First-principles data

PbCdSnTe3 (Imm2), (100) surface, 8.8 Å film
functional: r²SCAN
theoretical minimum vertical band gap: 0.977 eV

AgBO2(110) (I-42d), 4.9 Å film
functional: GW (G0W0 from r2SCAN)
theoretical minimum vertical band gap: 4.325 eV